DFT results

When Ni₁₂SiSb₃ (space group P4/mmm) is calculated with r2SCAN, the ħω_p is 3.19 eV, the rms electron group velocity at E_F is 2.42 ×10⁵ m/s, the ρ_0λ product is 13.2 ×10⁻¹⁶ Ω m², the minimum plasma frequency is 2.70 eV, the largest principal value of ω_p is 3.41 eV and the resistivity scaling figure of merit ρλ for the best axis is 11.4 ×10⁻¹⁶ Ω m². When SnMn₂Ti₂ (space group Cmmm) is calculated with r2SCAN, the ħω_p is 3.87 eV, the rms electron group velocity at E_F is 3.65 ×10⁵ m/s, the ρ_0λ product is 13.4 ×10⁻¹⁶ Ω m², the minimum plasma frequency is 3.11 eV, the largest principal value of ω_p is 4.60 eV and the resistivity scaling figure of merit ρλ for the best axis is 10.7 ×10⁻¹⁶ Ω m². We ran r2SCAN on In₃MoHf₄ (space group P4/mmm) and found that its ħω_p is 3.40 eV, its rms electron group velocity at E_F is 3.57 ×10⁵ m/s, its ρ_0λ product is 19.1 ×10⁻¹⁶ Ω m², its minimum plasma frequency is 1.44 eV, its largest principal value of ω_p is 4.03 eV and its resistivity scaling figure of merit ρλ for the best axis is 13.8 ×10⁻¹⁶ Ω m². When Al₉Ag₄Sr (space group I4/mcm) is calculated with r2SCAN, the ħω_p is 4.39 eV, the rms electron group velocity at E_F is 6.25 ×10⁵ m/s, the ρ_0λ product is 17.4 ×10⁻¹⁶ Ω m², the minimum plasma frequency is 3.94 eV, the largest principal value of ω_p is 5.17 eV and the resistivity scaling figure of merit ρλ for the best axis is 14.0 ×10⁻¹⁶ Ω m². When Bi₃AuBa₂ (space group Pmm2) is calculated with r2SCAN+rVV10, the ħω_p is 2.80 eV, the rms electron group velocity at E_F is 5.31 ×10⁵ m/s, the ρ_0λ product is 35.1 ×10⁻¹⁶ Ω m², the minimum plasma frequency is 2.20 eV, the largest principal value of ω_p is 3.49 eV and the resistivity scaling figure of merit ρλ for the best axis is 23.7 ×10⁻¹⁶ Ω m². When Ir₅Mn₃ (space group Cmmm) is calculated with r2SCAN, the ħω_p is 4.69 eV, the rms electron group velocity at E_F is 3.93 ×10⁵ m/s, the ρ_0λ product is 9.90 ×10⁻¹⁶ Ω m², the minimum plasma frequency is 4.30 eV, the largest principal value of ω_p is 4.97 eV and the resistivity scaling figure of merit ρλ for the best axis is 8.48 ×10⁻¹⁶ Ω m². We ran r2SCAN on CaZn4Si3 (space group P4/mmm) and found that its ħω_p is 3.60 eV, its rms electron group velocity at E_F is 7.38 ×10⁵ m/s, its ρ_0λ product is 30.0 ×10⁻¹⁶ Ω m², its minimum plasma frequency is 3.01 eV, its largest principal value of ω_p is 3.86 eV and its resistivity scaling figure of merit ρλ for the best axis is 27.4 ×10⁻¹⁶ Ω m². When NiRh2Pt (space group P4/mmm) is calculated with r2SCAN, the ħω_p is 7.27 eV, the rms electron group velocity at E_F is 5.20 ×10⁵ m/s, the ρ_0λ product is 5.25 ×10⁻¹⁶ Ω m², the minimum plasma frequency is 7.16 eV, the largest principal value of ω_p is 7.48 eV and the resistivity scaling figure of merit ρλ for the best axis is 5.12 ×10⁻¹⁶ Ω m². We ran r2SCAN on Ni₂CaP₄ (space group Fddd) and found that its ħω_p is 3.01 eV, its rms electron group velocity at E_F is 4.09 ×10⁵ m/s, its ρ_0λ product is 23.2 ×10⁻¹⁶ Ω m², its minimum plasma frequency is 2.50 eV, its largest principal value of ω_p is 3.47 eV and its resistivity scaling figure of merit ρλ for the best axis is 16.8 ×10⁻¹⁶ Ω m². When Hf₇N₈ (space group P-1) is calculated with r2SCAN, the ħω_p is 4.90 eV, the rms electron group velocity at E_F is 7.37 ×10⁵ m/s, the ρ_0λ product is 15.8 ×10⁻¹⁶ Ω m², the minimum plasma frequency is 4.12 eV, the largest principal value of ω_p is 5.60 eV and the resistivity scaling figure of merit ρλ for the best axis is 12.4 ×10⁻¹⁶ Ω m². We ran r2SCAN on Mo6AlSi (space group Pm-3) and found that its ħω_p is 5.15 eV, its rms electron group velocity at E_F is 5.62 ×10⁵ m/s and its ρ_0λ product is 10.7 ×10⁻¹⁶ Ω m². We ran r2SCAN on Pd₃HfMg (space group Cm) and found that its ħω_p is 4.46 eV, its rms electron group velocity at E_F is 5.04 ×10⁵ m/s, its ρ_0λ product is 13.2 ×10⁻¹⁶ Ω m², its minimum plasma frequency is 4.24 eV, its largest principal value of ω_p is 4.61 eV and its resistivity scaling figure of merit ρλ for the best axis is 12.3 ×10⁻¹⁶ Ω m². When Co₃Si₄ (space group Pnma) is calculated with r2SCAN, the ħω_p is 3.07 eV, the rms electron group velocity at E_F is 5.52 ×10⁵ m/s, the ρ_0λ product is 29.2 ×10⁻¹⁶ Ω m², the minimum plasma frequency is 1.88 eV, the largest principal value of ω_p is 4.22 eV and the resistivity scaling figure of merit ρλ for the best axis is 15.4 ×10⁻¹⁶ Ω m². When PuNi3-type Ir₃Y is calculated with r2SCAN, the ħω_p is 3.12 eV, the rms electron group velocity at E_F is 2.67 ×10⁵ m/s, the ρ_0λ product is 14.7 ×10⁻¹⁶ Ω m², the minimum plasma frequency is 2.97 eV, the largest principal value of ω_p is 3.39 eV and the resistivity scaling figure of merit ρλ for the best axis is 13.3 ×10⁻¹⁶ Ω m². We ran r2SCAN on Y5RuAu2 (space group Pbam) and found that its ħω_p is 2.08 eV, its rms electron group velocity at E_F is 2.43 ×10⁵ m/s, its ρ_0λ product is 30.2 ×10⁻¹⁶ Ω m², its minimum plasma frequency is 1.69 eV, its largest principal value of ω_p is 2.58 eV and its resistivity scaling figure of merit ρλ for the best axis is 21.9 ×10⁻¹⁶ Ω m². We ran r2SCAN on Au₂Ag₃Cu (space group P-1) and found that its ħω_p is 7.41 eV, its rms electron group velocity at E_F is 11.5 ×10⁵ m/s, its ρ_0λ product is 10.7 ×10⁻¹⁶ Ω m², its minimum plasma frequency is 7.03 eV, its largest principal value of ω_p is 7.77 eV and its resistivity scaling figure of merit ρλ for the best axis is 9.80 ×10⁻¹⁶ Ω m². When BiSn₄ (space group R-3m) is calculated with r2SCAN+rVV10, the ħω_p is 9.50 eV, the rms electron group velocity at E_F is 13.5 ×10⁵ m/s, the ρ_0λ product is 7.59 ×10⁻¹⁶ Ω m², the minimum plasma frequency is 8.66 eV, the largest principal value of ω_p is 9.89 eV and the resistivity scaling figure of merit ρλ for the best axis is 6.97 ×10⁻¹⁶ Ω m². We ran r2SCAN on In₃Rh₇ (space group C2/m) and found that its ħω_p is 3.31 eV, its rms electron group velocity at E_F is 2.57 ×10⁵ m/s, its ρ_0λ product is 12.8 ×10⁻¹⁶ Ω m², its minimum plasma frequency is 2.70 eV, its largest principal value of ω_p is 3.79 eV and its resistivity scaling figure of merit ρλ for the best axis is 10.8 ×10⁻¹⁶ Ω m². We ran r2SCAN on InPtPdGd (space group P6₃mc) and found that its ħω_p is 4.82 eV, its rms electron group velocity at E_F is 5.93 ×10⁵ m/s, its ρ_0λ product is 13.4 ×10⁻¹⁶ Ω m², its minimum plasma frequency is 4.21 eV, its largest principal value of ω_p is 5.09 eV and its resistivity scaling figure of merit ρλ for the best axis is 12.0 ×10⁻¹⁶ Ω m². When Au₂Sr₆O (space group P2₁/c) is calculated with r2SCAN, the ħω_p is 1.96 eV, the rms electron group velocity at E_F is 2.79 ×10⁵ m/s, the ρ_0λ product is 38.8 ×10⁻¹⁶ Ω m², the minimum plasma frequency is 1.74 eV, the largest principal value of ω_p is 2.08 eV and the resistivity scaling figure of merit ρλ for the best axis is 34.6 ×10⁻¹⁶ Ω m². When ScPd2Sb (space group Fm-3m) is calculated with r2SCAN, the ħω_p is 3.47 eV, the rms electron group velocity at E_F is 5.06 ×10⁵ m/s and the ρ_0λ product is 21.9 ×10⁻¹⁶ Ω m². We ran r2SCAN on Ir₃RhTi₄ (space group I4/mmm) and found that its ħω_p is 5.23 eV, its rms electron group velocity at E_F is 4.01 ×10⁵ m/s, its ρ_0λ product is 7.99 ×10⁻¹⁶ Ω m², its minimum plasma frequency is 4.62 eV, its largest principal value of ω_p is 6.28 eV and its resistivity scaling figure of merit ρλ for the best axis is 6.15 ×10⁻¹⁶ Ω m². We ran r2SCAN on MnZrAs (space group Pnma) and found that its ħω_p is 2.19 eV, its rms electron group velocity at E_F is 2.20 ×10⁵ m/s, its ρ_0λ product is 24.9 ×10⁻¹⁶ Ω m², its minimum plasma frequency is 2.10 eV, its largest principal value of ω_p is 2.26 eV and its resistivity scaling figure of merit ρλ for the best axis is 23.9 ×10⁻¹⁶ Ω m². We ran r2SCAN on Zn₆AgIr (space group Pmm2) and found that its ħω_p is 5.92 eV, its rms electron group velocity at E_F is 8.23 ×10⁵ m/s, its ρ_0λ product is 12.3 ×10⁻¹⁶ Ω m², its minimum plasma frequency is 4.23 eV, its largest principal value of ω_p is 7.73 eV and its resistivity scaling figure of merit ρλ for the best axis is 7.64 ×10⁻¹⁶ Ω m². We ran r2SCAN on Zn₂CuHf (space group Cmcm) and found that its ħω_p is 4.27 eV, its rms electron group velocity at E_F is 5.03 ×10⁵ m/s, its ρ_0λ product is 14.3 ×10⁻¹⁶ Ω m², its minimum plasma frequency is 3.73 eV, its largest principal value of ω_p is 4.64 eV and its resistivity scaling figure of merit ρλ for the best axis is 12.7 ×10⁻¹⁶ Ω m². We ran r2SCAN on Pt₃Rh₄ (space group Imm2) and found that its ħω_p is 6.22 eV, its rms electron group velocity at E_F is 3.80 ×10⁵ m/s, its ρ_0λ product is 5.31 ×10⁻¹⁶ Ω m², its minimum plasma frequency is 5.70 eV, its largest principal value of ω_p is 6.97 eV and its resistivity scaling figure of merit ρλ for the best axis is 4.19 ×10⁻¹⁶ Ω m². When BaAsN (space group C2/m) is calculated with r2SCAN+rVV10, the ħω_p is 3.18 eV, the rms electron group velocity at E_F is 4.49 ×10⁵ m/s, the ρ_0λ product is 26.6 ×10⁻¹⁶ Ω m², the minimum plasma frequency is 1.14 eV, the largest principal value of ω_p is 3.95 eV and the resistivity scaling figure of merit ρλ for the best axis is 17.4 ×10⁻¹⁶ Ω m². When MoNb₅Ta₂ (space group I4/mmm) is calculated with r2SCAN, the ħω_p is 7.23 eV, the rms electron group velocity at E_F is 5.46 ×10⁵ m/s, the ρ_0λ product is 5.48 ×10⁻¹⁶ Ω m², the minimum plasma frequency is 6.55 eV, the largest principal value of ω_p is 7.55 eV and the resistivity scaling figure of merit ρλ for the best axis is 4.94 ×10⁻¹⁶ Ω m². We ran r2SCAN on Ga₂Pd₃Mn (space group P2/m) and found that its ħω_p is 4.05 eV, its rms electron group velocity at E_F is 5.50 ×10⁵ m/s, its ρ_0λ product is 17.4 ×10⁻¹⁶ Ω m², its minimum plasma frequency is 3.49 eV, its largest principal value of ω_p is 4.36 eV and its resistivity scaling figure of merit ρλ for the best axis is 15.0 ×10⁻¹⁶ Ω m². When Sr₂SbAs₂ (space group P4/mbm) is calculated with r2SCAN+rVV10, the ħω_p is 2.77 eV, the rms electron group velocity at E_F is 3.71 ×10⁵ m/s, the ρ_0λ product is 28.8 ×10⁻¹⁶ Ω m², the minimum plasma frequency is 2.30 eV, the largest principal value of ω_p is 3.54 eV and the resistivity scaling figure of merit ρλ for the best axis is 24.8 ×10⁻¹⁶ Ω m². When ordered YPt₂In₀.₅Al₁.₅ (space group P-4m2) is calculated with r2SCAN, the ħω_p is 4.13 eV, the rms electron group velocity at E_F is 4.80 ×10⁵ m/s, the ρ_0λ product is 15.3 ×10⁻¹⁶ Ω m², the minimum plasma frequency is 2.44 eV, the largest principal value of ω_p is 4.76 eV and the resistivity scaling figure of merit ρλ for the best axis is 11.4 ×10⁻¹⁶ Ω m². We ran r2SCAN on CuAu5 (space group Cmmm) and found that its ħω_p is 7.94 eV, its rms electron group velocity at E_F is 12.0 ×10⁵ m/s, its ρ_0λ product is 9.79 ×10⁻¹⁶ Ω m², its minimum plasma frequency is 7.75 eV, its largest principal value of ω_p is 8.16 eV and its resistivity scaling figure of merit ρλ for the best axis is 9.41 ×10⁻¹⁶ Ω m².